Q: What does r2SCAN meta-GGA give for tetragonal ZnBeCdMgS4 (I-4)?
A: The mean electron mass is 0.26 m_e.

Task: estimate the DFT (PBEsol) result for monoclinic PbCs2Br4 (C2/m) (remark: doubtful).
Answer: mean electron mass 0.63 m_e

Task: estimate the GLLB-SC result for hexagonal WSSe (P-6m2) (+1% biaxial strain in the (0001) plane, other dimensions held).
Answer: mean electron mass 0.41 m_e

Task: estimate the DFT (PBEsol) result for trigonal Li2Mg2Ca3P4 (P-3m1).
Answer: mean electron mass 0.42 m_e

Q: What does r2SCAN meta-GGA give for paraelectric thiourea (CH4N2S) (+2.4% uniaxial strain along [001])?
A: The mean electron mass is 1.37 m_e.

Q: What does GLLB-SC give for cotunnite-type CdF2?
A: The mean electron mass is 0.44 m_e.
When CdF2 (Fm-3m) is measured, the electron mass is 0.4 m_e.

Task: estimate the DFT-LDA result for rhombohedral Mg2Cd3Te5 (R3m) (+0.8% biaxial strain in the (0001) plane).
Answer: mean electron mass 0.08 m_e

Q: What does r2SCAN meta-GGA give for rhombohedral Ga2BaB2Se7 (R32)?
A: The mean electron mass is 0.61 m_e.

Q: What does MS-PBEl give for SnPb5S2Se4 (C2/m) (remark: doubtful: the gap is so narrow that the bands may be inverted)?
A: The mean electron mass is 0.13 m_e.

Q: What does rev-vdW-DF2 give for γ-SeO2 (+3.6% shear strain between [001] and [100])?
A: The mean electron mass is 0.89 m_e.

Q: What does DFT-LDA give for rhombohedral CdMgTe2 (R3m)?
A: The mean electron mass is 0.10 m_e.

Q: What does HSEsol give for hexagonal WS2 (P-6m2)?
A: The mean electron mass is 0.58 m_e.

Task: estimate the HSE06+D3 result for monoclinic Nb2FeS6 (Cm) (+1.6% uniaxial strain along [010]) (remark: doubtful).
Answer: mean electron mass 0.99 m_e

Task: estimate the r2SCAN meta-GGA result for ramsdellite TiO2 (-1.5% uniaxial strain along [010]).
Answer: mean electron mass 2.59 m_e
When unstrained TiO2 (anatase, I41/amd) is measured, the electron mass is 1 m_e (approximate).

Task: estimate the MS0 result for tetragonal Sr4TeSe3 (I4/mmm).
Answer: mean electron mass 0.39 m_e

Q: What does PBEsol+D3(BJ) give for rock-salt NaF (-0.8% biaxial strain in the (001) plane)?
A: The mean electron mass is 0.56 m_e.

Q: What does r2SCAN meta-GGA give for hexagonal AsCl5 (P63/mmc) (on the lattice of SbCl5)?
A: The mean electron mass is 0.76 m_e.

Q: What does DFT (PBEsol) give for Mg3HgTi4N8 (P1)?
A: The mean electron mass is 0.99 m_e.

Task: estimate the vdW-DF-cx result for γ-MgH2 (+1.6% uniaxial strain along [010]).
Answer: mean electron mass 0.51 m_e

Q: What does r2SCAN meta-GGA give for monoclinic Mg4CdSe3Te2 (Cm)?
A: The mean electron mass is 0.19 m_e.

Q: What does EV93 give for tetragonal SnGe9Si2 (P-4m2) (remark: doubtful)?
A: The mean electron mass is 0.14 m_e.

Q: What does r2SCAN+D3(BJ) give for monoclinic C4H3Cl2NS (P21/c) (at 3 GPa)?
A: The mean electron mass is 1.39 m_e.

Task: estimate the DFT (PBEsol) result for rhombohedral Al5B2P2As5 (R3m) (remark: doubtful: the gap is so narrow that the bands may be inverted).
Answer: mean electron mass 0.26 m_e

Q: What does r2SCAN meta-GGA give for wurtzite MgSe (-2.25% uniaxial strain along [11-20], other dimensions held)?
A: The mean electron mass is 0.22 m_e.